DFT results

SiBr2CH3 adsorbed on silicon-terminated ZrSi2(021) (lattice axes c < a < b) / rev-vdW-DF2 / shortest bond from adsorbate Si to surface Si 2.32 Å / shortest bond from adsorbate Br to surface Zr 3.12 Å / C-H bond length within the adsorbate 1.10 Å / C-Si bond length within the adsorbate 1.87 Å / longest Si-Br bond length within the adsorbate 2.31 Å
OH-terminated α-cristobalite SiO2(101) (4.9 single silanols/nm²), etch step (*CH2)SiF2(CH3) + HF(g) + H2O(g) → *CH3 + H2O(g) + SiF3(CH3)(g) (HF breaking the last Si-C back bond, with H2O as the proton's relay), 1.63 nm² surface cell / transition-state theory on ωB97M-V//r2SCAN+rVV10 (remark: r2SCAN+rVV10 missed its lab check on barriers) / log10 of the rate constant of crossing the barrier in s⁻¹ (from the adsorbed state, 25 °C) -21.3 / log10 of the rate constant of crossing the barrier in s⁻¹ (from the adsorbed state, 250 °C) -7.1 / log10 of the rate constant of crossing the barrier in s⁻¹ (from the adsorbed state, 600 °C) 0.5
CuAu-ordered AlGaAs2 (P-4m2), bismuth on the aluminum site, an ordered alloy, in the growth that favours it most, with chemical potentials relative to the elements of 0 eV for Bi and -1.2 eV for Al / r2SCAN with HSE06 band edges (remark: not checked against measurements) / formation energy with Fermi level at valence band top (charge -1) 3.89 eV / formation energy with Fermi level at valence band top (charge -2) 6.09 eV
an extra Pt atom in amorphous Ti42Si8N50, relaxed from the largest voids, mean over sites / PBEsol on r2SCAN geometries (remark: not checked against measurements; a learned potential made the glass; the glass settled further at some sites) / solution energy (against bulk Pt) -0.49 eV
zinc-blende GaAs (F-43m), F on As's site, net spin 0 μB at charge +2 and 1 μB at charge +1 / DD-r2SCAN (remark: one charge is never the lowest (negative U); other motions may carry the capture; such barriers missed their lab check, and real ones can be far lower) / Marcus capture barrier (electron capture at charge +2) 0.02 eV
amorphous HfO2 surface carrying 6.7 × 10¹⁴ OH/cm², gain peak (mostly the O-H stretch of weakly hydrogen-bonded OH bonded to two Hf) in the infrared difference spectrum (after less before, reacting groups only, field normal to the surface, 20 cm-1 line width) of the step O-H* + O-HfCl3* → (O)2HfCl2* + HCl (earlier: HfCl4 binds at O-H and loses Cl as HCl), cell area 1.2 nm² / r2SCAN+rVV10 (remark: such values missed their lab check in r2SCAN+rVV10; one small patch, and a learned potential made the glass; the product may have lower forms) / harmonic wavenumber 3638 cm-1
CH3O on the Al-terminated (100) surface of NiAl / r2SCAN+rVV10//rev-vdW-DF2 (remark: the same calculation in rev-vdW-DF2 missed its lab check) / formation energy (against CH4(g), H2O(g) and H2(g)) -0.84 eV
unmodified nickel (111), ordered monolayer of the carboxylic acid C13H23F3O2 (R-COOH → RCOO* + ½ H2, R = 12,12,12-trifluorododecyl), grafting density 3.85 molecules/nm², 1 per simulation cell / r2SCAN+rVV10 on rev-vdW-DF2 geometries (remark: not checked against measurements) / reaction energy per molecule (from the uncoated surface and the gas, negative if favourable) -2.15 eV / work function of the uncoated surface 5.00 eV
a-Ga-Zn-O (cation ratio Ga:Zn = 1:1), O atom (neighbours Ga at 1.83 Å (which has 4 O), Ga at 1.93 Å (4 O), Ga at 1.97 Å (4 O); 2.11 Å from the defect) at an O vacancy (charge +2; the missing O was bonded to 2 Ga and 1 Zn; nearest metals Ga at 1.8 Å, Zn at 2.5 Å, Ga at 2.6 Å, Ga at 2.7 Å and Ga at 3.4 Å), 1 eV line broadening, absolute energy scale set by the measured peak of ZnO / r2SCAN with a full core hole (remark: such values missed their lab check; a learned potential made the glass; includes a lasting rearrangement of the glass) / onset of the O K-edge absorption (where the cross-section reaches 0.25 Mb) 533.00 eV / centroid of the O K-edge absorption (over 528 to 548 eV) 538.62 eV / peak energy of the O K-edge absorption (1st of 3 peaks) 534.6 eV / peak energy of the O K-edge absorption (2nd of 3 peaks) 537.8 eV / peak energy of the O K-edge absorption (3rd of 3 peaks) 544.8 eV
Hf0.5Zr0.5O2:(La,Ta) in the polar Pca2₁ phase, on 6.25% and 6.25% of cation sites respectively, (001) epitaxial film, biaxial strain of +2%, alloy modelled by one Hf14Zr14La2Ta2O64 SQS, spatially uniform switching where the spacer layers turn polar and the polar layers turn into spacers / DFT (LDA) (remark: not checked against measurements) / switching barrier 22.2 meV per formula unit / energy of the reversed state relative to the start, with the dopants left in place -4.2 meV per formula unit / spontaneous polarization (half the charge switched along c) 47.8 μC/cm²
a-In-Ga-O (cation ratio In:Ga = 1:2), O atom (of a hydroxyl; neighbours Ga at 1.87 Å (which has 4 O), Ga at 2.20 Å (5 O), Ga at 2.31 Å (5 O); H at 1.008 Å; 1.01 Å from the defect) at interstitial H (charge +1; as a hydroxyl; nearest metals Ga at 2.2 Å, Ga at 2.4 Å, Ga at 2.7 Å, Ga at 2.7 Å and Ga at 2.8 Å) / HSE06 ΔSCF on r2SCAN geometries (remark: a learned potential made the glass; includes a lasting rearrangement of the glass; without the cell's charged background, about 0.2 eV higher per unit of positive charge) / core-level O 1s binding-energy shift (relative to its element's mean in the defect-free film) 1.05 eV
interstitial O at the asymmetric 104° grain boundary (2 -3 5)/(-1 0 -1) in MnP-type NiSi, site ranked 2 of 156 from the most stable by a learned potential, 0.79 solute atoms per nm² / DFT-r2SCAN (remark: not checked against measurements; may depend on the cell's size) / segregation energy from its most stable site in bulk NiSi (negative if bound) -2.68 eV
the aqueous cleavage of the Si-Si bond of SiH2(SiH3)-SiH3 (a cluster model of silicon) by HF2⁻, 2 further explicit waters, etchant at 1 mol/L, associative path / LC-ωPBE-D3(BJ)/SMD//B3LYP-D4 (remark: this method missed its lab check; in ωB97M-V/SMD it lies below a neighboring minimum, so is no barrier from that side) / Gibbs energy of the second transition state relative to the separated reactants (Si-Si breaks, 25 °C) 108.4 kJ/mol
Cu2O (Pn-3m), Cl on O's site next to N on O's site, in its lowest form at each charge / DFT-HSE06 (remark: the supercell may bias an open shell's anisotropy; not checked against measurements) / change in formation energy at a hydrostatic volume change of -1.5% (charge +1, Fermi level at the valence band top) 159 meV / change in formation energy at a hydrostatic volume change of +1.5% (charge +1, Fermi level at the valence band top) -174 meV / change in formation energy at -2% biaxial strain in the (001) plane in the most favourable orientation (charge +1, Fermi level at the valence band top) 71 meV / change in formation energy at +2% biaxial strain in the (001) plane in the most favourable orientation (charge +1, Fermi level at the valence band top) 5 meV / change in formation energy at -1% strain under uniaxial stress along [110] in the most favourable orientation (charge +1, Fermi level at the valence band top) 19 meV / change in formation energy at +1% strain under uniaxial stress along [110] in the most favourable orientation (charge +1, Fermi level at the valence band top) -11 meV
4H-silicon carbide (P63mc), pair made of a substitutional arsenic impurity at the silicon site and a substitutional vanadium impurity at the silicon site, most stable configuration of each charge state / DD-r2SCAN (remark: not checked against measurements) / transition level above valence band (+1/0) 1.64 eV / pressure coefficient of the transition level's height above the valence band (+1/0) 14 meV/GPa / pressure coefficient of the transition level's depth below the conduction band (+1/0) -11 meV/GPa
transition state of the gas-phase reaction Hf(CH3O)(MeCp)2(CH3) + cyclo[OSiH2OSiH2OSiH2] → Hf(OSiH2OSiH2OSiH2(cyclo[C(CH3)CHCHCHCH]))(CH3O)(MeCp)(CH3), singlet path; second reactant: a molecular model of a siloxane ring of three Si; surface modeled: silica / ωB97X-D3(BJ) / Si-C distance (forming bond) 2.17 Å / Si-C Mayer bond order (forming bond) 0.55
the aqueous oxidation of the Ge-Sn bond of GeH2(OH)-SnH3 (a cluster model of GeSn) by H2O2, 3 further explicit waters, etchant at 1 mol/L, multistep oxidation / LC-ωPBE-D3(BJ)/SMD//B3LYP-D4 (remark: this method missed its lab check; the change with temperature is unreliable) / log10 of the Eyring rate per bond in s⁻¹ (80 °C, 1 mol/L of etchant) -10.0
hydrogen-terminated silicon (110) with one Si-H bond per top-layer atom, etch step I2(g) → I (on the site's neighbour I) + I (on the site's neighbour Si), with the surface's Si-Si (the named bond) parted (the first reaction of I2 near the Si-Si chain bond of (*Si)(*SiH)SiI2; once the site has reacted with 1 HI), 1.25 nm² surface cell / rev-vdW-DF2//r2SCAN+rVV10 (remark: not checked against measurements) / adsorption energy before reaction (negative if bound) -0.69 eV / reaction energy (from the separated reactants to the product) -0.12 eV
an N dangling bond (backed by three Ga) with added F near the interface of SiO2 on the polar faces of GaN, 1.1 Å into the GaN from interface 2, the N face, (000-1), of GaN against SiO2 / DFT-r2SCAN (remark: one site in one model; the site was built around H, so may be tight; a lower structure may be missing; not checked against measurements) / binding energy (positive if bound) relative to a free F atom (charge 0 before and after) 2.32 eV / binding energy (positive if bound) relative to a free F atom (Fermi level at the VBM of GaN) 2.32 eV / binding energy (positive if bound) relative to a free F atom (Fermi level at mid-gap of GaN) 2.23 eV
rutile tin dioxide, pair made of a substitutional nitrogen impurity at the oxygen site and a substitutional tantalum impurity at the tin site (NO–TaSn), q = 0, point group Cs / HSE06 at r2SCAN's lattice / bond length N-Ta (at the defect) 1.887 Å
Ni3Si (Pm-3m), L12 structure, in tension along [100], other stresses relaxed / DFT-r2SCAN (remark: run without spin, though a magnetic state lies lower at the highest stress; past the first instability in r2SCAN) / distance between the Ni-Ni neighbours that the load stretches most (at 20% tensile strain) 2.660 Å / distance between the Ni-Ni neighbours that the load stretches most (at 22.5% tensile strain) 2.691 Å / distance between the Ni-Ni neighbours that the load stretches most (at 25% tensile strain) 2.723 Å / distance between the Ni-Ni neighbours that the load stretches most (at 27.5% tensile strain) 2.754 Å / distance between the Ni-Ni neighbours that the load stretches most (at 30% tensile strain) 2.786 Å / distance between the Ni-Ni neighbours that the load stretches most (at 32.5% tensile strain) 2.819 Å
reaction of W(CH3)6 gas with 6 HCOOH gas to form solid tungsten, 12 CO(g) and 15 H2(g) / ωB97M-V with measured sublimation enthalpies (remark: this method missed its lab check) / reaction enthalpy at 298 K 7.73 eV
amorphous In-Ga-Zn oxide (In:Ga:Zn = 10:1:1), O atom (bonded to 3 In; 3.09 Å from the defect) at interstitial H (charge -1; as a hydroxyl; nearest metals In at 2.6 Å, In at 2.6 Å, In at 2.7 Å, In at 2.8 Å and In at 3.1 Å) / DFT-r2SCAN (remark: not checked against measurements; a learned potential made the glass; it may ionize in a larger cell; metals trap two of the electrons, and in HSE06 such forms are almost never as stable as charge +1; without the cell's charged background, about 0.2 eV higher per unit of positive charge; with the core hole its sign may differ) / initial-state O 1s binding-energy shift (relative to its element's mean in the defect-free film) -0.21 eV / initial-state O 1s binding-energy shift (relative to the same atom without the defect) 0.06 eV
reaction MoH2Cp2* → MoHCp2* + H* on Si-terminated tetragonal MoSi2(112) precovered with 7.3 H per nm², surface cell area 1.65 nm² / RPBE//rev-vdW-DF2 (remark: the surface itself rearranges; any barrier to entering the layer is left out) / energy of the transition state relative to the gas-phase reactant 0.75 eV
interstitial H in amorphous Sn-Zn oxide (Sn:Zn = 1:2), mean over sites / HSE06 (relaxed in HSE06) + transition-state theory with r2SCAN prefactors (remark: a learned potential made the glass; not checked against measurements; in r2SCAN it would probably ionise first at some sites) / log10 of the lowest-barrier hop's rate per second (charge -1, H moves among the metals, at 100 °C) 0.2 / log10 of the lowest-barrier hop's rate per second (charge -1, H moves among the metals, at 250 °C) 3.9 / log10 of the lowest-barrier hop's rate per second (charge -1, H moves among the metals, at 400 °C) 5.9
TiC (titanium carbide) (Fm-3m), vacancy-mediated scandium diffusion, replacing titanium, with a titanium-site vacancy as its partner / PBEsol on r2SCAN geometries (remark: the same calculation in r2SCAN missed its lab check; an upper bound; a lower path may be missing) / activation energy of diffusion at a fixed vacancy concentration 6.13 eV
α-alumina, pair made of a substitutional carbon impurity at the oxygen site and a substitutional hafnium impurity at the aluminum site (CO–HfAl), charge -1, atom: Al with 1 C at 1.85 Å and 5 O at 1.88 to 2.07 Å, 1.9 Å from the defect / r2SCAN ΔSCF (remark: such values missed their lab check, which had only other elements) / core-level Al 2p binding-energy shift (relative to the perfect crystal) -1.67 eV / initial-state part of the Al 2p shift (relative to the perfect crystal) -1.36 eV / final-state (screening) part of the Al 2p shift (relative to the perfect crystal) -0.31 eV
a-In-Zn-O (cation ratio In:Zn = 2:1), O atom (bonded to 4 In; 3.28 Å from the defect) at an O vacancy (charge +2; the missing O was bonded to 2 In and 1 Zn; nearest metals Zn at 1.5 Å, In at 2.1 Å, Zn at 2.7 Å, In at 2.9 Å and Zn at 3.1 Å) / DFT-r2SCAN (remark: not checked against measurements; a learned potential made the glass; without the cell's charged background, about 0.2 eV higher per unit of positive charge; with the core hole its sign may differ) / initial-state O 1s binding-energy shift (relative to its element's mean in the defect-free film) 0.45 eV / initial-state O 1s binding-energy shift (relative to the same atom without the defect) -0.12 eV
Br-substituted 2H-MoTe2 (P63/mmc, 1.56% of Te replaced, N_Br = 4.1×10²⁰ cm⁻³), bulk vdW solid, neutral dopant array, undoped-host lattice parameters from r2SCAN+rVV10, site point group 3m, SOC off / r2SCAN on r2SCAN+rVV10 geometries (remark: not checked against measurements; another form is close in energy, and other methods may prefer it) / number of free electrons per dopant 1
monoclinic gallium oxide, pair made of a substitutional iron impurity at the gallium site and a substitutional zinc impurity at the gallium site (FeGa–ZnGa), charge -1, spin 5/2, on the Ga site with 4 O at a mean 1.84 Å and the Ga site with 6 O at a mean 2.00 Å, about C1 symmetry, nucleus: O with 2 Ga at 1.83 Å and 1 Fe at 1.97 Å, 1.97 Å from the atom with the most spin / DFT-HSE06 / net p spin on the atom (in its PAW sphere) 0.074 electrons
alpha-quartz germanium dioxide (P3121), pair made of a substitutional fluorine impurity at the oxygen site and a substitutional hafnium impurity at the germanium site (FO–HfGe), charge 0, spin 1/2, about C1 symmetry, nucleus: O with 2 Ge at 1.74 to 1.77 Å, 1.77 Å from the atom with the most spin, the lower in isotropic coupling's size of 2 such / PBEsol on HSE06 geometries (remark: this charge is never the stable one) / isotropic ¹⁷O hyperfine coupling a -63.1 MHz / axial ¹⁷O hyperfine coupling b (A∥ = a + 2b) -10.6 MHz / quadrupole coupling eQVzz/h of ¹⁷O -7.51 MHz / net spin on the atom (in its Voronoi cell) 0.069 electrons
clean C54-TiSi2(001) slab, F atom (in F4Ta; bonded to Ta, and to Ti of the surface; one of 2 alike) of reacted TaF5 (split into F4Ta (on Si and Ti) and F (on Ti)), θ = 0.64 nm⁻² / r2SCAN ΔSCF on r2SCAN+rVV10 geometries (remark: its lab check passed, but had no case like this; the thin slab distorts; the surface is metastable, as it has a lower form; other products may be lower) / core-level F 1s binding energy (from the Fermi level, calibrated to one measured line) 685.23 eV